formula & symmetry & case & functional & remark & result \\
\hline
Ti$_{6}$GeSi$_{2}$ & P$\bar{6}$2m, no. 189 & (10$\bar{1}$0) slab, 17.8 Å film & HSE06 & - & vacuum work function 3.88 eV \\
Y$_{5}$Ru$_{4}$Ga & P4/mmm, no. 123 & neutral Y-site vacancy (8-fold site), 40-atom cell & r2SCAN+SOC & - & electronic density of states near the Fermi level (within about 0.4 eV) 0.775 states/eV per atom \\
TiTaO$_{4}$ & P2/c, no. 13 & (001) slab, 10.0 Å film & r2SCAN+rVV10 & - & E$_{vac}$ − E$_{CBM}$ 3.69 eV \\
Ba2Sr3Ga5Sn & P-6m2 & In substituting for Sn, 1 in 4 & r²SCAN & doubtful & substitutional energy 1.02 eV \\
CsRbTe$_{3}$ & Cmc2$_{1}$, no. 36 & - & r2SCAN+SOC & - & CBM effective mass 0.45 mₑ \\
Cs2PdS2 & Cmc21 & - & HSE12+SOC & - & calculated energy gap 2.59 eV \\
HfCoGe & P-62m & - & r²SCAN & - & magnetization M 0.39 μB/atom \\
Ti$_{3}$Pd$_{4}$ & R$\bar{3}$, no. 148 & - & WC & - & electronic density of states near the Fermi level (within about 0.4 eV) 1.115 states/eV per atom \\
LaAuGaAl$_{2}$ & - & thin (100)-oriented layer, about 9 Å thick ({100} on the underlying tetragonal axes), with Zn for the outermost Al & BEEF-vdW & - & calculated energy gap 0.00 eV \\
Ga$_{7}$As$_{5}$Sb$_{2}$ & P1, no. 1 & neutral Ga-on-As antisite (site 3 of 5), 28-atom cell, from the pure elements & PET-OMat-S (machine-learned potential) & - & energy of formation 1.51 eV \\
LiRuO$_{3}$ & C2/m, no. 12 & neutral O-site vacancy (site 1 of 2), 30-atom cell, from the pure elements & GGA-PBEsol & - & energy of formation 3.12 eV \\
K$_2$RbTeH & P4/mmm & Cs on the Rb site, 25% Cs & LDA & - & calculated widest band gap in the vicinity of the Fermi level 2.325 eV; calculated E$_{gap}$ (HOMO-LUMO) 2.325 eV \\
Pd$_{9}$Cu$_{2}$Bi & P4/mmm, no. 123 & neutral Pd-site vacancy (site 2 of 4), 24-atom cell & GGA-PBEsol & - & electronic density of states near the Fermi level (within about 0.4 eV) 0.822 states/eV per atom \\
Cd$_{5}$ZnSe$_{2}$Te$_{4}$ & P3m1, no. 156 & Sb dopant on a Te site (site 2 of 4), 1 in 16 & r²SCAN & doubtful: the moment doesn't fit the electron count, so bands are partly filled on this k-mesh & net spin magnetization integrated over the cell 0.778 Bohr magnetons; largest on-site spin moment 0.190 Bohr magnetons \\
InAl$_{2}$P$_{2}$Sb & P3m1, no. 156 & (11$\bar{2}$0) slab, 4.1 Å film & HSE12 & doubtful: this k-mesh is coarse for a metal & VBM depth below vacuum 6.10 eV \\
RbTlS & R3m, no. 160 & Ra dopant on a Rb site, 1 in 12 & r2SCAN+D3(BJ) & - & net spin magnetization integrated over the cell 1 Bohr magnetons; largest on-site spin moment 0.093 Bohr magnetons \\
Ca$_{2}$MgRuO$_{6}$ & C2/m, no. 12 & - & r²SCAN & - & a-axis length 9.356 Å; length of lattice vector b 5.443 Å; length of lattice vector c 5.476 Å \\
ordered Zr$_{1.5}$Ti$_{1.5}$Au & Pmm2, no. 25 & neutral Au-site vacancy (site 2 of 2), 32-atom cell & GGA-PBEsol & - & electronic density of states near the Fermi level (within about 0.4 eV) 1.154 states/eV per atom \\
BaMg$_{6}$Ga$_{4}$ & P$\bar{6}$m2, no. 187 & neutral Ga-site vacancy (9-fold site), 33-atom cell & GGA-PBEsol & - & electronic density of states near the Fermi level (within about 0.4 eV) 0.370 states/eV per atom \\
K$_{2}$LiCrF$_{6}$ & Fm$\bar{3}$m, no. 225 & Zn dopant on a Cr site, 1 in 4 & OFR2 & - & calculated widest band gap in the vicinity of the Fermi level 2.724 eV; calculated E$_{gap}$ (HOMO-LUMO) 0.000 eV \\
Ti$_{3}$Ru$_{2}$Pt & P4/mmm, no. 123 & (110) slab, 4.4 Å film & r²SCAN & - & surface energy per unit area 2.01 J/m² \\
Y$_{3}$Rh$_{2}$Au$_{3}$ & - & thin (10$\bar{1}$0)-oriented layer, about 12 Å thick (on the ordered crystal's own axes), with Co for the outermost Rh & HSE06 & - & vacuum work function 3.29 eV \\
ThPb3 & - & (111) film, about 11 Å thick & optB86b-vdW & - & vacuum work function 3.86 eV \\
CaLa$_{2}$Te$_{3}$ & - & thin (10$\bar{1}$0)-oriented layer, about 12 Å thick ({211} on the underlying cubic axes), with Lu for the outermost La & GGA-PBEsol & - & calculated energy gap 0.00 eV \\
Y$_{6}$Si$_{2}$AsTe$_{3}$ & P$\bar{1}$, no. 2 & neutral Te-site vacancy (site 2 of 2), 36-atom cell & r²SCAN & - & electronic density of states near the Fermi level (within about 0.4 eV) 0.295 states/eV per atom \\
trigonal GST147 & - & Rh dopant on a Sb site (site 1 of 2), 1 in 12 & vdW-DF3-opt1 & - & calculated E$_{gap}$ (HOMO-LUMO) 0.180 eV \\
VCo$_{3}$ & P6$_{3}$/mmc, no. 194 & (0001) slab, 6.0 Å film & r²SCAN & doubtful & surface energy per unit area 2.22 J/m² \\
La$_{3}$Al$_{3}$Si & Imm2, no. 44 & (010) slab, 6.6 Å film & HSE06 & - & electronic density of states near the Fermi level (within about 0.2 eV) 0.678 states/eV per atom \\
LaZnPS & R-3m & - & r²SCAN & - & CBM effective mass 0.22 mₑ \\
Ag$_{3}$Sn & P6$_{3}$/mmc, no. 194 & neutral Sn-on-Ag antisite, 24-atom cell, Sn-rich & GGA-PBEsol & - & energy of formation 0.55 eV \\
Ni$_{3}$CuAl$_{4}$ & Im$\bar{3}$m, no. 229 & neutral O interstitial, 32-atom cell & r²SCAN & - & electronic density of states near the Fermi level (within about 0.4 eV) 0.309 states/eV per atom \\
Sb4AsPTeS3 & Cm & - & r2SCAN+D4 & - & calculated energy gap 0.34 eV \\